* Cu [Fm-3m], freestanding 0.72-nm-thick (100)-oriented thin film, 4 atomic layers, with 7.8 N atoms/nm² adsorbed in an ordered layer on the top face: PBEsol on rescaled r2SCAN geometries (remark: not checked against measurements) adsorption energy per N atom (against ½ N2, negative if bound, without zero-point energy) -0.01 eV
* clean (110) facet of W, reaction [C3H8N]* + Hf(NMe2)4 → NMe2* + [C3H8N]Hf(NMe2)3* (Hf(NMe2)4 = tetrakis(dimethylamido)hafnium) at a full inhibitor layer of trimethylamine (bound by NMe3 → C3H8N* + ½ H2; 3.4 per nm²), less one molecule per cell,, 1.48 nm² cell: r2SCAN+rVV10 (remark: an unconfirmed saddle) reacting Hf-N distance at the transition state (shorter of two) 2.36 Å, reacting Hf-N distance at the transition state (longer of two) 3.03 Å, reacting N-W distance at the transition state 2.14 Å
* reaction SiHI2* → SiHI* + I* on Si-terminated ZrSi2(021) (axes c < a < b): RPBE//rev-vdW-DF2 activation barrier from the adsorbed reactant 0.16 eV
* amorphous Al2O3 with 7.2 OH per nm², reaction C6H5S* + H2 → PhSH + H* at a full inhibitor layer of benzenethiol (bound by PhSH + OH* → C6H5S* + H2O; 2.7 per nm²), 1.11 nm² cell: HSE06-D3(BJ)//r2SCAN+rVV10 (remark: r2SCAN+rVV10 missed its lab check on layers' densities and losses; a higher saddle may lie on the way; one patch of a glass that a learned potential made; the reference surface relaxed to a lower form; the slab has a lower form) transition-state energy (relative to the separated reactants) 1.21 eV
* 1 ML H(fcc)/Ru(0001), surface Ru atom (bonded to 2 H and 9 Ru, and to O of the adsorbate; level with the adsorbate-free surface's top heavy atom; one of 3 alike) beside reacted RuO4 (turned into HO4Ru (with H from the slab, on Ru)), coverage 0.99 per nm²: r2SCAN on r2SCAN+rVV10 geometries (remark: other products may be lower) Bader charge of Ru (ground state) 0.28 e, Bader charge of Ru (with the core hole, counting its charge) -0.04 e, range of the initial-state Ru 3d5/2 shifts over the like atoms (highest less lowest) 0.07 eV
* BOC(CH3)(CHC(CH3)(O)) on the (111) surface of nickel: RPBE//rev-vdW-DF2 (remark: the same calculation in rev-vdW-DF2 missed its lab check; some starts fell apart, so it may be short-lived) formation energy (against BH3(g), H2O(g), CH4(g) and H2(g)) 5.48 eV
* single Sb atom on free-standing graphene with a six-atom vacancy (one ring removed) whose 6 edge atoms are substituted by N, where it lands: r2SCAN+rVV10 (remark: this method missed its lab check) distance from the sheet's mid-plane 0.00 Å
* Ti at the Cu(111)/TiN(111) coincidence interface with N-terminated TiN, one solute atom per 0.66 nm², matched at 4:3 surface cells, rotated by 30°, TiN strained by -2.4% and -2.4%: RPBE (remark: the same calculation in r2SCAN missed its lab check; an idealized interface, with no sites tried inside the TiN; the two sides sheared, so it depends on the coverage) Rice-Wang change in the work of separation per solute atom (negative if embrittling) (solute on the Cu fracture surface) 2.71 eV
* anatase TiO2 with 4 Mg for Ti and 8 Ta for Ti in 12 formula units, lowest arrangement found, stress-free, space group P-1: DD-PBE0 on r2SCAN+rVV10 geometries (remark: not checked against measurements) calculated band gap 5.49 eV
* gas-phase reaction SiMe3(OEt) + NH3 → SiMe2(NH2)(OEt) + CH4: r2SCAN-D4//PBE0-D3(BJ) (remark: not checked against measurements; the barrier from the reactants' complex may be much higher) activation enthalpy at 298 K (one step, from separated reactants) 184.5 kJ/mol
* anatase TiO2 co-doped with 1 Sc substituting for Ti and 1 interstitial H per 16 formula units, lowest arrangement found, stress-free, space group Pm, the ideal anatase cell's axes a ≤ b, single domain at 0 K and fixed strain: GGA-PBEsol (remark: the same calculation in r2SCAN+rVV10 missed its lab check) permittivity between fields of ±1 MV/cm (along a) 65.8, polarization induced by 1 MV/cm (along a, in the stiffer sense) 5.69 μC/cm², energy density stored at 1 MV/cm (along a, in the stiffer sense) 2.76 J/cm³, polarization induced by 1 MV/cm (along a, in the softer sense) 5.79 μC/cm², energy density stored at 1 MV/cm (along a, in the softer sense) 2.80 J/cm³
* reaction MoO(Cp)* → Mo(Cp)* + O* on Mo(110): optB88-vdW//rev-vdW-DF2 (remark: the same calculation in rev-vdW-DF2 missed its lab check; the barrier may be too low, as DFT didn't follow the whole path) activation barrier from the adsorbed reactant 0.60 eV